Computed values

The reaction O-Hf(NEtMe)3* → O-HfH(NEtMe)2* + MeN=CHMe (β-hydride elimination; following O-H* + Hf(NEtMe)4 → O-Hf(NEtMe)3* + HNEtMe; the grafted Hf is bonded to two O of the surface) on hydroxylated m-HfO2(-111), OH_t = 2.3 nm⁻² and OH_br = 2.3 nm⁻² (t = terminal, br = bridging) (A = 1.31 nm² per surface cell) was studied in transition-state theory on rev-vdW-DF2//r²SCAN+rVV10 (remark: not checked against measurements; the products lie above the transition state), where its log10(k/s⁻¹) at 100 °C equals -11.3, its log10(k/s⁻¹) at 200 °C equals -6.1, its log10(k/s⁻¹) at 300 °C equals -2.8 and its log10(k/s⁻¹) at 400 °C equals -0.4. Within PBE0-D3(BJ), the gas-phase reaction CoCp(chd) + NH3 → Co(NH2)(chd) + CpH (chd: 1,3-cyclohexadiene) is found to have a modulus of the imaginary harmonic frequency of the transition structure of 562 cm-1, an internuclear distance of the partially broken N-H bond in the activated complex of 1.599 Å, an internuclear distance of the partially broken Co-C bond in the activated complex of 3.031 Å, an internuclear distance of the partially formed C-H bond in the activated complex of 1.211 Å and an internuclear distance of the partially formed Co-N bond in the activated complex of 1.892 Å.